First-principles data

Compound & Space group & Method & Nickel electric field gradient (V_zz) [×10²¹ V/m²] & η_Q(Ni) & Magnitude of C_Q(Ni) [MHz] & max. NQR freq. (Ni) [MHz] & Aluminum electric field gradient (V_zz) [×10²¹ V/m²] & η_Q(Al) \\
\hline
Fe3Ni4Al & I4/mmm & r2SCAN & -1.95 & 0.92 & 7.65 & 4.33 & 0.34 & 0.00 \\